tetragonal Cs2I4Se in I4/mmm, biaxially strained by -1.2% in the (001) plane
functional: HSE
calculated band gap: 2.55 eV

monoclinic CuNbO3 in C2/m, biaxially strained by -3% in the (100) plane
functional: DD-RSH-CAM
calculated band gap: 3.07 eV
expt.: unstrained CuNbO3 (C2/m): band gap 2.0 eV (approximate value)

cubic FO4STl3 in P-43m, same cell size and shape as Cs3SO4F
functional: LDA
calculated band gap: 1.87 eV

Si4Ge3Sn in Cm, -3% biaxial strain in the (001) plane
functional: r²SCAN
calculated band gap: 0.00 eV